{"compound": "CuAl2", "space_group": "I4/mcm", "system": "O migration by the interstitial mechanism", "method": "PBEsol on rescaled r2SCAN geometries", "remark": "not checked against measurements", "migration barrier for diffusion along [001] (without zero-point energy) [eV]": 1.18, "migration barrier for diffusion along [001] (with zero-point energy from r2SCAN) [eV]": 1.16}